formula	symmetry	system	theory	remark	result
RhCo3Ni2Al6	I4/mmm	-	HSE06	doubtful	volume 12.2 Å³ per atom
BaCrF6	Fm-3m	up-up-down spin configuration	HSE06	doubtful: it includes the strain energy of another functional's geometry	energy relative to the parallel start 2.817 meV per Cr atom
LiVRhTl	F-43m	-	GGA-PBEsol	doubtful	mean electronic relative permittivity 41.02; long-wavelength refractive index (mean over directions) 6.404
AlGaO3	R3c	-	GGA-PBEsol	-	volume 9.1 Å³ per atom
C6H9BrN2S2	C2/c	-	r2SCAN+D3(BJ)	doubtful	hole mass (harmonic mean over directions) 7.226 m_e
HgMg2S2Se	R3m	-	GGA-PBEsol	-	hole mass (harmonic mean over directions) 0.262 m_e
CH6F6N3As	R-3m	-	B3LYP	-	calculated smallest direct gap 5.340 eV
LiAlO2	I-42d	-	HSE06	-	calculated band gap 6.99 eV
FePdCu2	I-4m2	spins 120° spiral	HSE06	-	calculated band gap 0.00 eV
KInSe2	R-3m	-	HSE06	-	lowest optical phonon at the zone centre (negative if imaginary) 88.32 cm⁻¹
FeIn3	P42/mnm	keeping the RuIn3 lattice	r2SCAN+rVV10	-	magnetic moment 0.51 μB per atom
Pd2CoIn	P4/mmm	-	HSE06	-	transverse speed of sound in a polycrystal 2.343 km/s; elastic Debye temperature 312.2 K
Zr3Co2Cu3	P-62m	-	HSE06	-	calculated band gap 0.00 eV
SrS3	Aea2	+2.4% biaxial strain in the (001) plane	HSE06	-	volume 26.1 Å³ per atom
HfPtVS6	P312	-	r2SCAN+D3(BJ)	-	lattice constant a 5.953 Å; lattice constant c 5.828 Å; density 5.728 g/cm³; mean distance to the nearest neighbour 2.401 Å
TaTiNbW4Cr	R-3m	R-3m-type order, 0% pairs of dissimilar atoms	OFR2	doubtful: it includes the strain energy of another functional's geometry	energy relative to the R3m order 0.485 meV/atom